Calculated properties

Task: estimate the r2SCAN+rVV10 result for the FeZn (110) surface (P4/mmm, No. 123) (slab thickness = 10.7 Å).
Answer: workfunction 4.44 eV

Task: estimate the DFT (PBEsol) result for Ti3WRu4 (R-3m, No. 166).
Answer: formation energy per atom -0.48 eV atom⁻¹

Task: estimate the DFT (PBEsol) result for a Ni_Al center in YPd2Al3 (P6/mmm, No. 191) (on 1 of 18 sublattice sites).
Answer: electronic DOS in a window of about ±0.4 eV centered on the Fermi energy 0.464 states/eV per atom

Task: estimate the DFT (PBEsol) result for a neutral Ta-on-Al antisite (next to 6 Al and 6 Ta) in TiTaAlC (P-6m2) (32-atom cell).
Answer: electronic DOS in a window of about ±0.4 eV centered on the Fermi energy 0.416 states/eV per atom